DFT results

- hexagonal InN(11-20)/monoclinic AlNbO4(001) stack: r²SCAN+rVV10 work of separation (WoS) 0.905 J m⁻², minimum interfacial distance 2.03 Å, interface dipole (ID) -0.458 eV
- fluorite ThO2(110)/tetragonal CuInS2(110) stack: r²SCAN+rVV10 work of separation (WoS) 1.28 J m⁻², minimum interfacial distance 2.03 Å, interface dipole (ID) -2.80 eV
- Bi(0001) on Ga2O3(010) (β-gallia structure): r²SCAN+rVV10 (remark: this method failed a lab check: a work of adhesion's change between two substrates) interfacial cleavage energy 0.560 J m⁻², adhesion work (no more than twice the surface energy of the metal) 0.559 J m⁻², θc 37.2 °
- zircon-type ZrSiO4(110)/rhombohedral CuRhO2(01-12) stack: r²SCAN+rVV10 work of separation (WoS) 1.08 J m⁻², minimum interfacial distance 2.06 Å, interface dipole (ID) 0.0416 eV
- orthorhombic ScSi(010)/D022 NbGa3(101) stack, coincidence cell 3: r²SCAN+rVV10 work of separation (WoS) 2.15 J m⁻², minimum interfacial distance 2.45 Å, work function difference (ScSi minus NbGa3) -1.84 eV
- cubic FeCo(110)/trigonal Si3N4(10-10) stack: r²SCAN+rVV10 (remark: this method failed a lab check: work of separation) work of separation (WoS) 2.37 J m⁻²
- orthorhombic Pd3S(001)/hexagonal AlN(11-20) stack: r²SCAN+rVV10 (remark: this method failed a lab check: work of separation) work of separation (WoS) 1.69 J m⁻²
- hcp Os(10-10)/orthorhombic BiTi8O7(010) stack: r²SCAN+rVV10 work of separation (WoS) 3.81 J m⁻², minimum interfacial distance 2.49 Å, work function difference (Os minus BiTi8O7) 1.99 eV
- P2/c ScTaO4(010) on P-3m1 Ge2As2Te5(0001): r²SCAN+rVV10 work of separation (WoS) 0.351 J m⁻², minimum interfacial distance 3.11 Å, interface dipole (ID) 0.251 eV
- SiO2(101) [P41212]/hexagonal MoSe2(0001) stack: r²SCAN+rVV10 work of separation (WoS) 0.345 J m⁻², minimum interfacial distance 2.60 Å, interface dipole (ID) 1.95 eV
- hcp Os(0001)/rhombohedral Al2O3(0001) stack: r²SCAN+rVV10 (remark: this method failed a lab check: work of separation) work of separation (WoS) 1.97 J m⁻²
- cubic CeO2(110)/rhombohedral LaAlO3(10-14) stack: r²SCAN+rVV10 work of separation (WoS) 1.36 J m⁻², minimum interfacial distance 2.29 Å, interface dipole (ID) -1.53 eV
- cubic KMgF3(100)/palmierite-type Sr3V2O8(0001) stack: r²SCAN+rVV10 work of separation (WoS) 0.875 J m⁻², minimum interfacial distance 2.04 Å, interface dipole (ID) 1.57 eV
- body-centered tetragonal In(101)/β-PbF2(110) stack: r²SCAN+rVV10 (remark: this method failed a lab check: work of separation) work of separation (WoS) 0.373 J m⁻²
- cubic CdSe(110)/tetragonal HgI2(001) stack, coincidence cell 2: r²SCAN+rVV10 work of separation (WoS) 0.155 J m⁻², minimum interfacial distance 3.69 Å, interface dipole (ID) 0.0839 eV
- cubic KCl(110)/rhombohedral RbYS2(10-14) stack: r²SCAN+rVV10 work of separation (WoS) 0.321 J m⁻², minimum interfacial distance 2.94 Å, interface dipole (ID) -0.112 eV
- cubic Ir(111)/tetragonal CuAl2(110) stack: r²SCAN+rVV10 work of separation (WoS) 5.30 J m⁻², minimum interfacial distance 2.47 Å, work function difference (Ir minus CuAl2) 1.05 eV
- Imm2 SrSi6N8(010) on Fd-3m C(100): r²SCAN+rVV10 work of separation (WoS) 3.57 J m⁻², minimum interfacial distance 1.44 Å, interface dipole (ID) -1.20 eV
- cubic GaAs(110)/trigonal CaMg2As2(10-11) stack: r²SCAN+rVV10 work of separation (WoS) 0.445 J m⁻², minimum interfacial distance 2.61 Å, interface dipole (ID) 1.11 eV
- P-3m1 SrMg2Sb2(0001) on Imm2 SrSi6N8(010): r²SCAN+rVV10 work of separation (WoS) 1.20 J m⁻², minimum interfacial distance 2.03 Å, interface dipole (ID) -1.41 eV
- P63/mmc PtSn(10-10) on Pnma NiSi(001): r²SCAN+rVV10 work of separation (WoS) 2.13 J m⁻², minimum interfacial distance 2.39 Å, work function difference (PtSn minus NiSi) -0.102 eV
- hexagonal GaN(11-20)/orthorhombic AlGaN2(100) [wurtzite (11-20)] stack, coincidence cell 3: r²SCAN+rVV10 work of separation (WoS) 4.93 J m⁻², minimum interfacial distance 1.88 Å, interface dipole (ID) 0.331 eV
- R-3m BaTiF6(11-20) on F-43m AlAs(110): r²SCAN+rVV10 work of separation (WoS) 0.407 J m⁻², minimum interfacial distance 1.71 Å, interface dipole (ID) -0.964 eV
- hexagonal AgCoO2(0001)/tetragonal PtS(101) stack: r²SCAN+rVV10 work of separation (WoS) 1.59 J m⁻², minimum interfacial distance 2.69 Å, interface dipole (ID) -0.958 eV
- rutile IrO2(110)/cubic RbI(100) stack: r²SCAN+rVV10 (remark: this method failed a lab check: work of separation) work of separation (WoS) 0.809 J m⁻²
- P42/mnm RuO2(100) on P63/mmc WB2(0001), fit 3: r²SCAN+rVV10 work of separation (WoS) 5.00 J m⁻², minimum interfacial distance 1.99 Å, work function difference (RuO2 minus WB2) 0.897 eV
- tetragonal MnAl(001)/cubic CaS(100) stack: r²SCAN+rVV10 (remark: this method failed a lab check: work of separation) work of separation (WoS) 0.854 J m⁻²
- delafossite PtCoO2(01-12)/monoclinic HfO2(11-1) stack: r²SCAN+rVV10 (remark: this method failed a lab check: work of separation) work of separation (WoS) 1.72 J m⁻²
- P-4m2 HgCdTe2(001) [zincblende (100)] on P41212 TeO2(101): r²SCAN+rVV10 work of separation (WoS) 0.354 J m⁻², minimum interfacial distance 2.51 Å, interface dipole (ID) -0.106 eV
- cubic ZnS(110)/rhombohedral CaCN2(01-12) stack, coincidence cell 2: r²SCAN+rVV10 work of separation (WoS) 0.498 J m⁻², minimum interfacial distance 2.11 Å, interface dipole (ID) 1.46 eV
- hexagonal NbAu2(11-20)/trigonal MgO2H2(0001) stack, coincidence cell 2: r²SCAN+rVV10 (remark: this method failed a lab check: work of separation) work of separation (WoS) 0.788 J m⁻²
- cubic TiN(100)/hexagonal Hf2S(0001) stack: r²SCAN+rVV10 work of separation (WoS) 3.12 J m⁻², minimum interfacial distance 2.22 Å, work function difference (TiN minus Hf2S) -1.69 eV